formula, space group, method, energy of formation [eV/atom]
NaTl2WF6, C2/m, r²SCAN+U, -2.44